We ran DFT-r2SCAN on Si: the Si(001) surface with 2 As and 4 H added, structure 1d2a0a and found that its total energy change from the initial state is -0.86 eV.

We ran PBEsol on GaN: the GaN(10−10) surface with 2 N and 4 H added, structure 5b8f96 and found that its total energy change from the initial state is -1.01 eV.

We ran DFT-r2SCAN on Pr2Ir3Ge5 (space group #72) (no spin) and found that its crystallographic density Dx is 10.86 g/cm^3 and its electronic density of states at the Fermi level N(EF) is 0.346 per eV per atom.

We ran r2SCAN+rVV10 on the (1 0 3) LuOs2As2 surface (space group #139) and found that its work function Φ is 4.45 eV.